formula, space group, case, theory, result
KZn2BO3Cl2, #155, +1.5% biaxial strain in the (0001) plane, hybrid DFT (HSE06), "computed direct gap E_g,dir 5.861 eV; energy relative to the unstrained structure 3.257 meV atom⁻¹; mean in-plane stress σ_∥ (positive = tensile) 1.647 GPa"
AuCu2Zn, #119, -, DFT (r2SCAN), lattice parameter a 3.777 angstrom; c-axis length 7.585 angstrom; calculated density 11.95 g/cm^3; mean nearest-neighbour (NN) spacing 2.671 angstrom